* HfZrV2S8 (C2/m): PBE magnetic moment per atom 0.2 μB/atom
* Cr3Te4 (C2/m): r2SCAN magnetic moment per atom 1.4 μB/atom [experiment: saturation moment per atom 0.986 μB (monoclinic)]
* YCrO3 (Pnma): LDA (remark: not the ground state) magnetic moment per atom 0.6 μB/atom
* MgO, (110) film, about 7 Å thick, with Ni for the outermost Mg: PBEsol magnetic moment per atom 0.4 μB/atom
* KMnS2 (C2/c), (001) surface, 4.9 Å film: revPBE magnetic moment per atom 1.0 μB/atom
* CrGaS2Br2 (Pmm2), freestanding sheet, 1-layer: LDA+U magnetic moment per atom 0.5 μB/atom
* CoCrS2Br2 (Pmm2), sheet, 1 layer: LDA magnetic moment per atom 0.5 μB/atom
* Mn2P2Se5S, freestanding sheet: PBEsol (remark: not the ground state) magnetic moment per atom 0.9 μB/atom